1. tantalum nitride (TaN) (P$\bar{6}$m2), WC-type structure, in shear on (10-11) along [-12-10], other stresses relaxed: DFT (r2SCAN) shear-induced dilatation at 1.4% shear strain 0.0 %, shear-induced dilatation at 3.5% shear strain 0.1 %, shear-induced dilatation at 7% shear strain 0.3 %, shear-induced dilatation at 10.5% shear strain 0.7 %, shear-induced dilatation at 14% shear strain 1.3 %, shear-induced dilatation at 17.5% shear strain 2.2 %